Simulation summary

YPd7Te2 in I4/mmm | DFT (r2SCAN) | DOS at EF 0.47 per eV per atom
trigonal MgPd₂CuGa₂ in P3̄m1, no. 164 | DFT (r2SCAN) | bulk resistivity times mean free path along the axis where the product is largest 9.59 ×10⁻¹⁶ Ω m²
tetragonal Sr₂Ag₄BiSb₃ in P4̄m2, no. 115 | r2SCAN+rVV10 | real part of the dielectric constant at a wavelength of 633 nm 12 | imaginary permittivity ε″ at 633 nm 10
tetragonal Ni₄RhGa₅ in P4/mmm, no. 123 | DFT (r2SCAN) | per-atom electron population of the occupied Ni(3d) states 8.9 | EF-referenced center of mass of the occupied Ni 3d partial DOS -2.20 eV | per-atom electron population of the occupied Rh(4d) states 8.4 | EF-referenced center of mass of the occupied Rh 4d partial DOS -3.13 eV | per-atom electron population of the occupied Ga(4s) states 1.0 | EF-referenced center of mass of the occupied Ga 4s partial DOS -7.96 eV
LaPdZn2In in Imm2 | DFT (r2SCAN) | unscreened Drude plasma frequency ħω_p 5.29 eV | smallest principal Drude plasma energy ħω_p 4.49 eV | position of the lowest plasmon resonance 11.81 eV | plasmonic quality factor −ε1/ε2 at 633 nm 0.32 | solar-weighted absorptance of an optically thick sample 34 % | fraction of daylight transmitted by a 10-nm-thick film 31 %
tetragonal V₈Cr in I4/mmm, no. 139 | DFT (r2SCAN) | DOS at EF 1.27 per eV per atom
tetragonal LaNiCuSn₂ in P4/nmm, no. 129 | DFT (r2SCAN) | per-atom electron population of the occupied La(5d) states 2.2 | EF-referenced center of mass of the occupied La 5d partial DOS -2.31 eV | per-atom electron population of the occupied La(4f) states 0.2 | EF-referenced center of mass of the occupied La 4f partial DOS -1.65 eV | per-atom electron population of the occupied Ni(3d) states 8.9 | EF-referenced center of mass of the occupied Ni 3d partial DOS -1.64 eV
CaMg2MnS4 in I4/mmm | DFT (r2SCAN) | density-of-states mass of conduction electrons 0.92 m_e | conduction-band effective DOS at 300 K 2.2e+19 cm⁻³ | E(next same-spin CB) − E(lowest CB) 0.04 eV | effective mass of a hole (m*h) 1.4 m_e | hole density-of-states effective mass 4.3 m_e | effective valence band density of states (300 K) 2.2e+20 cm⁻³
orthorhombic Pd₃InO₆ in Cmmm, no. 65 | DFT (r2SCAN) | Pd 4d projected DOS at the Fermi level (states/eV per Pd atom) 0.31 | In 5s projected DOS at the Fermi level (states/eV per In atom) 0.002 | In 5p projected DOS at the Fermi level (states/eV per In atom) 0.050 | O 2p projected DOS at the Fermi level (states/eV per O atom) 0.11
LaAuCd in P-62m | DFT (r2SCAN) | unscreened Drude plasma frequency ħω_p 3.66 eV | smallest principal Drude plasma energy ħω_p 3.34 eV | position of the lowest plasmon resonance 8.85 eV | plasmonic quality factor −ε1/ε2 at 633 nm 0.48 | solar-weighted absorptance of an optically thick sample 39 % | fraction of daylight transmitted by a 10-nm-thick film 30 %
rhombohedral NaBaY(BO₃)₂ in R3̄, no. 148 | hybrid DFT (HSE06) | calculated band gap Eg 5.63 eV
hexagonal Sc₃RhGa₃Ge₂ in P6̄2m, no. 189 | DFT (r2SCAN) | plasma energy ħω_p 2.76 eV | Fermi velocity vF (rms) 4.43 ×10⁵ m/s | interconnect figure of merit ρλ 29.5 ×10⁻¹⁶ Ω m² | ωp,min 2.67 eV | max. plasma freq. 2.94 eV | product of resistivity and electron mean free path along the most favourable axis 22.7 ×10⁻¹⁶ Ω m²
3R-silver cobalt oxide | hybrid DFT (HSE06) | calculated smallest direct gap 3.53 eV | calculated band-gap energy (incl. SOC) 2.74 eV
triclinic C₂₀H₁₆N₂O₂ in P1̄, no. 2 | r2SCAN+rVV10 | elastic stiffness constant C11 28.1 GPa | elastic stiffness constant C12 11.6 GPa | elastic stiffness constant C13 18.5 GPa | elastic stiffness constant C22 22.6 GPa | elastic stiffness constant C23 12.4 GPa | elastic stiffness constant C33 27.9 GPa
monoclinic K₄Pa₃Si₄O₁₇ in C2/m, no. 12 | DFT (r2SCAN) | magnetic polarization J 0.024 T
monoclinic Sr₄BiAsI₂ in P2/m, no. 10 | r2SCAN+rVV10 | conduction-band effective mass 0.41 m_e
orthorhombic Au₅Sb in Cmmm, no. 65 | DFT (r2SCAN) | DOS at EF 0.32 per eV per atom
MnHfBr6 in P-31c | r2SCAN+U+rVV10 | distance between the nearest hafnium and bromine atoms 2.61 Å | distance between the nearest manganese and bromine atoms 2.68 Å
triclinic (H₆IO₆)(HSO₄) in P1̄, no. 2 | r2SCAN+rVV10 | mean H Bader volume 1.5 Å^3 | mean S Bader volume 3.5 Å^3 | mean I Bader volume 8.4 Å^3 | mean O Bader volume 16.3 Å^3
orthorhombic RbAgCO₃ in Ibca, no. 73 | DFT (r2SCAN) | ΔHf -1.41 eV per atom
monoclinic ordered Y₃GeTe₀.₅S₁.₅ in C2/m, no. 12 | DFT (r2SCAN) | ΔHf -1.78 eV per atom
orthorhombic MgCrF₅ in Immm, no. 71 | r2SCAN+U | calculated band gap Eg 3.73 eV
tetragonal MgVCu₄Al₂ in P4/mmm, no. 123 | DFT (r2SCAN) | cell volume per atom 13.3 Å³/atom
tetragonal Ba₂Zr₂O₅ in P4/mmm, no. 123 | DFT (r2SCAN) | DOS at EF 0.056 per eV per atom